Calculated properties

* gaseous CH3CCl3, name: 1,1,1-trichloroethane: ωB97M-V//ωB97X-D3(BJ) Cl 3p weight in the excess-electron MO of the fragmented anion 93 %, C 2p weight in the excess-electron MO of the fragmented anion 4 %, r<sub>rms</sub> of the excess-electron orbital (fragmented anion) 1.6 Å